DFT results

When the (0 0 1) surface plane of IrNiO4 (iridium nickel oxide) [No. 13] (10.0 Å film) is calculated with PBEsol+DMFT, the theoretical band gap is 0.00 eV.